| compound | symmetry | method | volume [Å³ per atom] |
|---|---|---|---|
| In2AlBi3 | Cm | HSE06 | 28.4 |
| Zn₂Ru₂Nb₃Hf | I4mm | GGA-PBEsol | 16.0 |